formula  symmetry  case  method  result
MoWC  Pca2_1  -1.6% uniaxial strain along [001]  r2SCAN  density of states within about 0.4 eV of the Fermi level 0.511 states/eV per atom; energy relative to the unstrained cell 4.169 meV/atom; uniaxial stress, positive in tension -6.537 GPa
HfZrTaNbSn2  Aem2  -  rev-vdW-DF2  density of states within about 0.4 eV of the Fermi level 0.602 states/eV per atom
AgTi  R-3m  -  HSE12s  density of states within about 0.4 eV of the Fermi level 1.034 states/eV per atom
Ni4Hf8As3P  Cm  +0.75% biaxial strain in the (001) plane  PBEsol  density of states within about 0.4 eV of the Fermi level 0.673 states/eV per atom; energy relative to the unstrained cell 1.765 meV/atom; mean in-plane stress, positive in tension 2.140 GPa